Computed values

Compound & Space group & Method & Calculated energy band gap [eV] & experimental value \\
\hline
SiO2 & Pna21 & HSEsol & 7.56 & SiO2 (phase not stated): band gap = 9.0 eV (indirect) \\